| crystal | space group | system | theory | result |
|---|---|---|---|---|
| Mg2Pb5Se7 | P-1 | - | DFT-r2SCAN | lattice constant a 4.198 Å; lattice constant b 7.349 Å; lattice constant c 12.85 Å |
| MnTa2 | I4/mmm, #139 | - | DFT-r2SCAN | lattice constant a 3.090 Å; lattice constant c 9.738 Å; density 14.89 g/cm³; mean distance to the nearest neighbour 2.654 Å; shortest distance between two atoms 2.654 Å |
| chalcopyrite AlCuTe2 | - | Al-site Na (Na(Al)), 1 in 8 | DFT-r2SCAN | lattice constant a 6.034 Å; lattice constant c 12.24 Å; mean distance from the doped site to its 4 nearest neighbours 2.897 Å; change in volume per atom 1.664 % |
| Ag2Al8Cu3 | Cmmm, #65 | - | DFT-r2SCAN | lattice constant a 8.298 Å; lattice constant b 12.12 Å; lattice constant c 4.157 Å |